First-principles data

- Ga at the Σ5 symmetric tilt grain boundary on the (310) plane with [001] tilt axis in fcc Ag, areal solute density 1/1.07 nm⁻²: r²SCAN (remark: this method missed its lab check) segregation energy at the preferred site with respect to the substitutional position in bulk Ag (negative = exothermic) -0.27 eV